Calculations on nitrogen incorporated in place of oxygen in an amorphous oxide of In, Ga and Zn in the atomic ratio 2:2:1 (at an O site with original bond lengths of 1.86 and 1.92 Å (Ga–O) and 2.17 Å (In–O)) with DFT (r2SCAN) (remark: a learned potential made the glass; not checked against measurements, and a related check on crystals missed; one site in one model) yield a transition level above valence band (+1/-1) of 0.47 eV.

With HSE06 on r2SCAN geometries, we obtain for an extra Sn atom in amorphous Al2O3 (mean over cells' lowest sites) (remark: not checked against measurements; a learned potential made the glass) a transition level above valence band (+4/+2) of 1.51 eV and a transition level above valence band (+2/0) of 3.99 eV.